| Formula | Case | Theory | Remark | Mean length of the stretching bonds [Å] |
|---|---|---|---|---|
| amorphous SiO2 with 4.1 OH per nm² | band of the Si-O stretch of OH bonded to Si (mixed with the bend of OH bonded to Si; motion of the slab's own bonds; the higher in wavenumber of 2 such; one mode per cell) at the reacting site before the step O-H* + O-Hf(NEtMe)3* → (O)2Hf(NEtMe)2* + HNEtMe (earlier: Hf(NEtMe)4 binds at O-H and loses NEtMe as HNEtMe), 1.5 nm² cell | PBEsol | one small patch, and a learned potential made the glass | 1.607 |
| adsorbate-free Si(100) with tilted dimers in a p(2×2) arrangement | band of the Hf-N stretch of N bonded to two C and Hf (mixed with the rock of CH3 bonded to C; 2 modes per cell) at the reacting site after the step Hf(NEtMe)4 → Hf(NEtMe)3* + NEtMe*, 1.2 nm² cell | rev-vdW-DF2 | the product may have lower forms | 2.012 |